Cu3AlTe4 (I-42m, tetragonal) by HSE06 hybrid DFT => density of states within about 0.4 eV of the Fermi level 0.494 states/eV per atom
D019 WIr3, Ir-site Ni, 1 in 18 by DFT (PBEsol) => substitution energy 0.50 eV
Pu2AsP (P4/mmm, tetragonal) by BEEF-vdW => net moment 2.50 μB/atom
BaI2O6 (C2/c), (110) surface, 12.3 Å film by sX-LDA => ionization energy 7.64 eV